| Compound | Symmetry | Case | Theory | Remark | Surface energy [J/m²] |
|---|---|---|---|---|---|
| TlCdSbCl6 | P312 | (11-20) surface, 6.8 Å film | SCAN | doubtful: it includes the strain energy of another functional's geometry | 0.1 |
| CaY2As2 | P4/mbm | (101) surface, 10.5 Å film | r2SCAN+SOC | doubtful: it includes the strain energy of another functional's geometry | 1.3 |
| monoclinic Mg3ZnIn intermetallic | C2/m | (110) surface, 8.1 Å film | PET-OMat-S (machine-learned potential) | - | 0.6 |
| tetragonal Ni2AuCu intermetallic | P4mm | (110) surface, 7.7 Å film | MACE-MPA-0 (machine-learned potential) | - | 1.5 |
| tetragonal silver chloride (AgCl) | P42/mnm | (100) surface, 7.1 Å film | PBEsol+D3(BJ) | doubtful: it includes the strain energy of another functional's geometry | 0.2 |
| cubic radium calcium tungsten oxide (Ra2CaWO6) | Fm-3m | (110) surface, 12.0 Å film | PET-MAD-S 1.6 (machine-learned potential) | - | 1.1 |
| hexagonal yttrium ruthenium indium germanide (Y3RuIn3Ge2) | P-62m | (10-10) surface, 18.8 Å film | PBEsol | - | 1.2 |
| hexagonal chromium palladium phosphide (CrPdP) | P-62m | (10-10) surface, 5.5 Å film | PBEsol | - | 1.6 |
| monoclinic Cu2HgGeSTe3 (010) surface | Cm | 12.7 Å film | r2SCAN | - | 0.4 |
| tetragonal zirconium platinum silicide (Zr4PtSi) | P4/mcc | (101) surface, 8.3 Å film | HSE06 | doubtful: it includes the strain energy of another functional's geometry | 1.9 |
| Pb5CdS6 | P-3m1 | (10-10) surface, 10.7 Å film | PET-MAD-S 1.6 (machine-learned potential) | - | 0.4 |
| ThCr2Si2-type SrCo2Si2 (100) surface | - | 7.8 Å film | MACE-MPA-0 (machine-learned potential) | - | 1.3 |
| tetragonal magnesium zinc oxide (Mg5ZnO6) | P-4m2 | (110) surface, 11.9 Å film | SevenNet-0 (machine-learned potential) | - | 0.9 |
| rhombohedral Sn2AsTe (11-20) surface | R3m | 4.1 Å film | HSE06 | doubtful: it includes the strain energy of another functional's geometry | 0.2 |
| orthorhombic potassium platinum arsenide (K2PtAs2) | Cmcm | (100) surface, 12.6 Å film | r2SCAN | - | 0.3 |
| tetragonal ordered In0.2Al0.8P (100) surface | I-4 | 8.8 Å film | PET-OMat-S (machine-learned potential) | - | 1.4 |
| rhombohedral AlB3N4 (11-20) surface | R3m | 6.7 Å film | PBEsol | - | 1.6 |
| tetragonal Fe3Al intermetallic | I4/mmm | (100) surface, 8.0 Å film | PBEsol | - | 2.5 |
| orthorhombic scandium silver selenide (ScAgSe2) | P212121 | (001) surface, 6.5 Å film | r2SCAN | - | 0.4 |
| tetragonal CoNi5 intermetallic | P4/mmm | (110) surface, 3.5 Å film | PBEsol | - | 2.7 |
| orthorhombic calcium lead hydride (Ca3PbH2) | Cmcm | (110) surface, 13.9 Å film | LDA | doubtful: it includes the strain energy of another functional's geometry | 0.9 |
| CrB-type MnB (001) surface | - | 4.4 Å film | PET-OMat-S (machine-learned potential) | - | 3.2 |
| FeSn4 | P4/mcc | (101) surface, 6.4 Å film | PBEsol | - | 0.7 |
| Ca2Pd6Sn | P-3m1 | (0001) surface, 6.0 Å film | LDA | doubtful: it includes the strain energy of another functional's geometry | 1.2 |
| orthorhombic HfTi2GeO8 (001) surface | Immm | 9.8 Å film | MACE-MPA-0 (machine-learned potential) | - | 0.7 |
| orthorhombic hafnium indium boride (Hf2InB2) | Cmmm | (110) surface, 12.1 Å film | r2SCAN | - | 2.2 |
| hexagonal lanthanum copper zinc silicide (La2CuZnSi2) | P-6m2 | (11-20) surface, 8.3 Å film | HSE06 | doubtful: it includes the strain energy of another functional's geometry | 1.3 |
| orthorhombic IrAsTe (100) surface | Pmn21 | 5.9 Å film | HSE06 | doubtful: it includes the strain energy of another functional's geometry | 1.5 |
| tetragonal cesium mercury fluoride (Cs2HgF4) | I4/mmm | (001) surface, 14.2 Å film | HSE06 | - | 0.1 |
| tetragonal chromium boride (Cr3B2) | P4/mbm | (101) surface, 6.3 Å film | PBEsol | doubtful | 4.1 |
| hexagonal palladium sulfide (PdS) | P63/mmc | (11-20) surface, 9.0 Å film | r2SCAN | doubtful: it includes the strain energy of another functional's geometry | 0.6 |
| monoclinic Ag6ZnGa5 intermetallic | C2/m | (010) surface, 13.1 Å film | GAM | doubtful: it includes the strain energy of another functional's geometry | 0.7 |